[TASK] Ti-Al compound Ti2Al3 (space group I4/mmm), (100)-oriented surface, film thickness 8.3 Å: WF = 3.29 eV